{"compound": "orthorhombic BaP₁₀", "space_group": "Cmc2₁", "method": "r²SCAN+SOC", "intrinsic Saa(900 K) [uV/K]": -16, "Seebeck coefficient Sc of the undoped material at 900 K [uV/K]": -55}